Ga3SbAs2 [Cc, monoclinic] / r²SCAN+rVV10 / volume: 24.4 Å³ per atom